DFT results

Q: What does r2SCAN meta-GGA give for Y₂FeAl₄Ga₂ (I4/mmm)?
A: The density of electronic states g(E) within roughly 0.4 eV on either side of the Fermi level is 0.360 states/eV per atom, the spin polarisation of the electronic states near the Fermi level is -32.89 % and the maximum site-projected spin moment is 2.221 Bohr magnetons.

Task: estimate the r2SCAN meta-GGA result for the (1 1 0) surface plane of Hf₂NbCN₂ (I4mm) (4.5 Å thin film).
Answer: work function Φ 2.6 eV

Task: estimate the vdW-DF-cx result for the neutral Mg_Cu defect (site 3 of 3) in Mg₄IrCu₃ (P4/mmm) (32-site supercell).
Answer: density of electronic states g(E) within roughly 0.4 eV on either side of the Fermi level 0.373 states/eV per atom

Task: estimate the DFT (PBEsol) result for the (0 0 1) surface plane of Sc₂Mo₂C₃ (C2/m) (15.5 Å thin film).
Answer: density of electronic states g(E) within roughly 0.2 eV on either side of the Fermi level 0.537 states/eV per atom

Q: What does optB86b-vdW give for the neutral Va_Mo defect in V₆MoAl (Pm-3) (32-site supercell)?
A: The density of electronic states g(E) within roughly 0.4 eV on either side of the Fermi level is 1.223 states/eV per atom.

Task: estimate the r2SCAN+D3(BJ) result for the neutral Va_Hf defect (site 2 of 2) in Hf₂ZrVSe₈ (P2/m) (vs. pure elements, 24 atoms/cell) (remark: doubtful: the run may have ended in a false, metastable or unconverged electronic or spin state).
Answer: formation energy E_f 7.9 eV

Task: estimate the DFT-LDA result for the neutral Zn_Te defect (next to 3 Cd and 1 Zn) in Cd₄Zn₄S₅Te₃ (P3m1) (vs. pure elements, 48 atoms/cell) (remark: doubtful: it includes the strain energy of another functional's geometry).
Answer: formation energy E_f 2.2 eV

Q: What does PBEsol+SOC give for Ru substituting for Si (site 1 of 3) in Mg9Si5 (P63/m) (1 in 10) (remark: doubtful: it includes the strain energy of another functional's geometry)?
A: The energy of substitution is 1.9 eV.